reaction Rh(EtCp)(chd)* → Rh(EtCp)* + chd* on Rh(100), chd: 1,3-cyclohexadiene by harmonic transition-state theory on rev-vdW-DF2 (remark: this method missed its lab check on barriers; the path may rise further; only an estimate, as no saddle converged) => log10 of the rate constant of the forward reaction in s⁻¹ at 200 °C 10.8, log10 of the rate constant of the forward reaction in s⁻¹ at 300 °C 11.1, log10 of the rate constant of the forward reaction in s⁻¹ at 400 °C 11.3, log10 of the reverse rate coefficient in s⁻¹ per surface site at 300 °C, for unit coverages of the reacting species -11.7, reactive sticking coefficient at 300 °C (log10) 0.0
reaction Ru(acac)2(CO)2* + O* → Ru(acac)2(CO)* + CO2* on Ru(10-15) precovered with 5.9 O per nm², 1.69 nm² cell, acac: acetylacetonate by harmonic transition-state theory on optB88-vdW//rev-vdW-DF2 (remark: the same calculation in rev-vdW-DF2 missed its lab check on clean surfaces' barriers; the layer rearranges into a higher form than its reference, and a lower one may exist; the search may have missed a lower arrangement of the layer; the barrier may be too low, as DFT didn't follow the whole path; DFT didn't follow the whole path; may be too fast, as any rise to the separated fragments isn't counted) => log10 of the forward rate constant in site⁻¹ s⁻¹ at 200 °C and unit coverages -3.8, log10 of the forward rate constant in site⁻¹ s⁻¹ at 300 °C and unit coverages -0.7, log10 of the forward rate constant in site⁻¹ s⁻¹ at 400 °C and unit coverages 1.5
reaction Mo(EtCp)* + O* → Mo* + cyclo[C(CH2CH3)(O)CHCHCHCH]* on Mo(110) by harmonic transition-state theory on rev-vdW-DF2 (remark: this method missed its lab check on barriers; an adsorbate's ring lies on the surface, and has nearly left its metal; a lower path, on which other bonds change too, may exist) => log10 of the forward rate constant in site⁻¹ s⁻¹ at 200 °C and unit coverages -15.6, log10 of the forward rate constant in site⁻¹ s⁻¹ at 300 °C and unit coverages -10.5, log10 of the forward rate constant in site⁻¹ s⁻¹ at 400 °C and unit coverages -6.9
Ir(CH2CHCH2)(CO)3* → Ir(CH2CHCH)(CO)3* + H* on Ir(211) precovered with 5.5 H/nm², in-plane cell area 1.82 nm² by harmonic transition-state theory on r²SCAN+rVV10//rev-vdW-DF2 (remark: the same calculation in rev-vdW-DF2 missed its lab check on clean surfaces' barriers; an adsorbed state may be short-lived; it may split as it lands; may be too fast, as any rise to the separated fragments isn't counted) => log10 of the rate constant of the forward reaction in s⁻¹ at 200 °C 7.3, log10 of the rate constant of the forward reaction in s⁻¹ at 300 °C 8.3, log10 of the rate constant of the forward reaction in s⁻¹ at 400 °C 9.0